Computed values

Pt2Co4NiIr3Al10 in Cm by DFT (r2SCAN) (remark: doubtful: the cell and its end members may not have kept one structure) → ΔH_mix relative to PtCo2Ni2Al5 (R3m) and PtCo2Ir2Al5 (R3m) -24.75 meV per atom